Computed values

At the r²SCAN+U level, orthorhombic Cu₂ZnO₃ [Pmmn] shows a Bader volume averaged over Cu sites of 9.6 Å3, a Bader volume averaged over Zn sites of 8.9 Å3 and a Bader volume averaged over O sites of 11.0 Å3.
According to r2SCAN, tetragonal SmCo₂Ge₂ [I4/mmm] has a Bader volume averaged over Sm sites of 17.9 Å3, a Bader volume averaged over Co sites of 13.7 Å3 and a Bader volume averaged over Ge sites of 18.0 Å3.
According to r2SCAN, tetragonal Ba₂NiZn₃Ge₄ [P-4m2] has a Bader volume averaged over Ba sites of 25.0 Å3, a Bader volume averaged over Ni sites of 16.5 Å3, a Bader volume averaged over Zn sites of 16.6 Å3 and a Bader volume averaged over Ge sites of 23.2 Å3.
According to r2SCAN, orthorhombic Zr₃PdSb₇ [Pnma] has a Bader volume averaged over Zr sites of 15.6 Å3, a Bader volume averaged over Pd sites of 19.6 Å3 and a Bader volume averaged over Sb sites of 27.4 Å3.
According to r2SCAN, Ti6Zn5Sn [Cmmm] has a Bader volume averaged over Ti sites of 12.4 Å3, a Bader volume averaged over Zn sites of 18.5 Å3 and a Bader volume averaged over Sn sites of 25.4 Å3.
At the r2SCAN level, monoclinic Mg₂VAu₈ [C2/m] shows a Bader volume averaged over Mg sites of 5.5 Å3, a Bader volume averaged over V sites of 10.9 Å3 and a Bader volume averaged over Au sites of 20.9 Å3.
According to r2SCAN, monoclinic Tb₄Ni₁₀Ga₂₁ [C2/m] has a Bader volume averaged over Tb sites of 16.0 Å3, a Bader volume averaged over Ni sites of 14.2 Å3 and a Bader volume averaged over Ga sites of 15.4 Å3.
At the r2SCAN level, tetragonal Ni₂Pt₆Ga [P4₂/mnm] shows a Bader volume averaged over Ni sites of 10.0 Å3, a Bader volume averaged over Pt sites of 16.3 Å3 and a Bader volume averaged over Ga sites of 9.6 Å3.
According to r2SCAN, orthorhombic Ni₃Zn₅ [Cmmm] has a Bader volume averaged over Ni sites of 12.5 Å3 and a Bader volume averaged over Zn sites of 11.9 Å3.
At the r2SCAN level, orthorhombic RhIrPd [Pmmn] shows a Bader volume averaged over Rh sites of 13.7 Å3, a Bader volume averaged over Ir sites of 14.7 Å3 and a Bader volume averaged over Pd sites of 14.4 Å3.
According to r²SCAN+rVV10, tetragonal KAgSe [P4/nmm] has a Bader volume averaged over K sites of 21.4 Å3, a Bader volume averaged over Ag sites of 20.2 Å3 and a Bader volume averaged over Se sites of 34.5 Å3.
At the r2SCAN level, tetragonal Pd₄Au₄Zn [I4/mmm] shows a Bader volume averaged over Pd sites of 15.5 Å3, a Bader volume averaged over Au sites of 17.4 Å3 and a Bader volume averaged over Zn sites of 11.2 Å3.